{"formula": "(100)-oriented PbSiGe2 surface", "sg": "Pmn21, orthorhombic", "case": "4.2 Å thick", "xc": "DFT-PBE", "ionization potential [eV]": 4.34}
{"formula": "KAgAlF5", "sg": "Pmmm", "xc": "PBE+D3(BJ)", "remark": "doubtful: the cell and its end members may not have kept one structure", "energy of mixing from K2AlF5 and Ag2AlF5 in the P4/mmm structure [meV/atom]": -0.405}
{"formula": "1T-HfSe2", "case": "2D sheet, 2-layer", "xc": "HSE06@PBE", "ionization potential [eV]": 5.89}
{"formula": "HfSeTe", "sg": "P3m1, trigonal", "case": "2D sheet, 2-layer", "xc": "rev-vdW-DF2", "work function [eV]": 5.01}